Calculated properties

Crystal & Space group & Case & Method & Remark & Result \\
\hline
YCu$_{3}$O$_{4}$ & Pm$\bar{3}$n, cubic & P substituting for O, site fraction 1/16 & PBEsol & - & substitution energy E$_{sub}$ 3.81 eV \\
Ga$_{7}$BAs$_{4}$Sb$_{4}$ & Amm2, orthorhombic & In substituting for Ga (site 3 of 5), site fraction 1/14 & PBEsol0 & - & calculated largest spacing between adjacent energy levels near the Fermi level 1.231 eV; calculated gap between the highest occupied and lowest unoccupied levels 1.231 eV \\
Pb2CdSTe2 & P-3m1 & (11-20) surface, 10.8 Å film & r2SCAN+SOC & - & calculated band-gap energy 0.93 eV \\
BaCuAs & I4$_{1}$md, tetragonal & (110) surface plane, 7.8 Å thick film & r2SCAN+SOC & doubtful: it includes the strain energy of another functional's geometry & surface energy γ 0.62 J/m2 \\
Hf$_{2}$ZrNbN$_{4}$ & P$\bar{6}$m2, hexagonal & Ti substituting for Zr, site fraction 1/4 & r2SCAN & - & DOS near E$_{F}$ (about ±0.4 eV) 0.344 states/eV per atom \\
Cd$_{4}$SiSe$_{6}$ & Cc, monoclinic & Sb substituting for Si, site fraction 1/4 & r2SCAN & - & substitution energy E$_{sub}$ 2.22 eV \\
ScTiNi2Pd4 & P-4m2 & - & MACE-MPA-0 (machine-learned potential) & - & energy of mixing ΔE$_{mix}$ (reference states: ScTiPd$_{6}$ and ScTiNi$_{6}$, both in space group P4/mmm) 35.33 meV per atom \\
Hf3ZrSe3Te5 & P3m1 & Cl substituting for Te (site 1 of 5), 1 in 20 & MS0 & - & DOS near E$_{F}$ (about ±0.4 eV) 0.259 states/eV per atom \\